We ran GGA-PBEsol on ordered W1.5Mo1.5Rh [P-4m2] and found that its theoretical E_gap is 0.0 eV.
We ran PET-OMAD-S (machine-learned potential) on ScRhCu4 intermetallic [F-43m] and found that its E_f is -0.3 eV per atom.
When Cl1 H3 Si1 [Pmn21] is calculated with HSE06+BSE, the EB of the lowest-lying direct exciton is 1.761 eV, the E_opt (first bright exciton) is 4.923 eV and the refractive index n at 589 nm with electron-hole interaction is 1.736.
We ran MACE-MPA-0 (machine-learned potential) on Li5Ag [P-62m] and found that its C44 is 8.90 GPa, its Poisson's ratio νH in the Hill approximation is 0.300, its longitudinal wave speed cL in a polycrystal is 3.838 km s⁻¹, its transverse acoustic velocity vT in polycrystalline form is 2.050 km s⁻¹ and its ΘD (elastic) is 260.1 K.
When As1 I5 Sn4 [C2/m] is calculated with r2SCAN meta-GGA, the theoretical smallest direct gap is 0.508 eV.
We ran PET-OMat-S+D3(BJ) (machine-learned potential) on β-cristobalite SiO2 [I-42d] and found that its wavenumber of the lowest-lying optical phonon at the Brillouin zone centre (negative if imaginary) is 154.2 cm-1.
When Hf1 O8 Si2 Sn1 [Cmmm] is calculated with GGA-PBEsol, the K0 is 247 GPa.
We ran PET-OMAD-S (machine-learned potential) on V2NAs [P63/mmc] (remark: without LO-TO splitting) and found that its highest Γ-point phonon frequency is 592 cm-1.
When MgZn5Te6 (magnesium zinc telluride) [P3m1] is calculated with PET-OMat-S (machine-learned potential), the average volume per atom is 30 Å^3/atom.
When Pb1 S1 Se1 Sn1 [R3m] (+2.4% biaxial strain in the (0001) plane) is calculated with r2SCAN meta-GGA, the strain energy is 6.797 meV atom⁻¹ and the half-trace of the in-plane stress tensor (compression negative) is 1.719 GPa.
We ran GGA-PBEsol on CuAgSn [P4/nmm] and found that its average volume per atom is 19 Å^3/atom.
When MnCo5Ni2 [I4/mmm] (on the lattice of MnCo5Pt2) is calculated with GGA-PBEsol (remark: without LO-TO splitting), the highest Γ-point phonon frequency is 248 cm-1.
When BaSr5O6 (barium strontium oxide) [P-62m] is calculated with mBEEF, the directional harmonic mean hole mass ⟨1/mh*⟩⁻¹ is 0.940 m_0 and the mixing enthalpy with respect to P63/mmc BaO and P63/mmc SrO is 10.52 meV atom⁻¹.
We ran DFT-LDA on In1 Si1 Te4 Tl1 Zn1 [I222] (+1% uniaxial strain along [100]) and found that its average volume per atom is 27 Å^3/atom.
We ran DFT-LDA on CsAlF4 (cesium aluminum fluoride) [P4/mmm] (on the lattice of RbAlF4) and found that its wavenumber of the lowest-lying optical phonon at the Brillouin zone centre (negative if imaginary) is 104.5 cm-1.
When Al2In2N2PAs [Pmm2] (-1% biaxial strain in the (100) plane) is calculated with TM, the DOS within ~0.2 eV of EF is 0.245 states/eV per atom, the strain energy is 1.518 meV atom⁻¹ and the half-trace of the in-plane stress tensor (compression negative) is -1.306 GPa.